Simulation summary

Q: What does r2SCAN meta-GGA give for triclinic B₉Rb₄Se₉ (P1̄)?
A: The formation energy is -0.69 eV/atom.

Task: estimate the r2SCAN+U+rVV10 result for monoclinic Br₆CrLiTl₂ (P2₁/c).
Answer: band centre from the valence band top (filled shells, Br 4p) -1.91 eV